Calculated properties

DFT (PBEsol) gives In at the Σ3 (112)[1-10] symmetric tilt grain boundary in fcc Rh (one solute atom per 0.71 nm²) (remark: only its sign in r2SCAN was checked against measurements) a ΔW$_{sep}$ per solute atom (Rice-Wang), as-cleaved solute site, negative for embrittlement of -0.55 eV.
LAK on r2SCAN geometries predicts that an H atom (neighbours Ga at 1.66 Å (which has 3 O), Zn at 1.76 Å (3 O); nearest O at 2.64 and 2.77 Å) at an O vacancy holding one H (charge +1; as H on metal; the missing O was bonded to 1 Ga and 2 Zn; nearest metals Ga at 1.7 Å, Zn at 1.9 Å, Zn at 3.3 Å, Zn at 3.3 Å and Ga at 3.3 Å) in amorphous ternary oxide containing gallium and zinc in a mole ratio of 1 to 2 (remark: such values missed their lab check, which had only other elements; a learned potential made the glass) has a C_Q (e²qQ/h) of ²H of 0.083 MHz and an EFG asymmetry parameter η of 0.11.